Simulation summary

CaAl2Se4 in Fddd by DFT-r2SCAN => calculated smallest direct band-gap energy E_g,dir 3.46 eV
TlCrGeS4 in P2/m by DFT-r2SCAN => maximum local moment m_max 2.68 Bohr magnetons, saturation magnetic polarisation J_s 0.00 T, energy advantage of parallel spin alignment over the best alternative arrangement -36 meV per magnetic atom